| Formula | System | Functional | Remark | Vertical CTL from q = +1 to q = 0 with respect to the In0.5Ga0.5As VBM [eV] | Relaxation energy after the vertical transition from charge +1 to 0 [eV] | ΔQ = (Σ m_i ΔR_i²)^½ between charge states +1 and 0 [amu^½ Å] |
|---|---|---|---|---|---|---|
| As on Al's site near the interface of Al2O3 on cation-terminated In0.5Ga0.5As(001) | 2.1 Å into the amorphous Al2O3 from interface 1, the upper cation-terminated (001) face of In0.5Ga0.5As against Al2O3, at a site bonded to 6 O | HSE06 | one site in one model; one charge is only metastable; includes a wider rearrangement of the stack; not converged with the cell's size; this method missed its lab check; includes rebonding | 1.05 | 2.00 | 16.7 |